Simulation summary

r2SCAN+rVV10 run on CrPSe₂S₂ in #12 finished: site magnetic moment (max.) = 2.77 μ_B, magnetization = 0.00 T, ferromagnetic stabilization energy relative to the lowest competing magnetic order = -2 meV per magnetic atom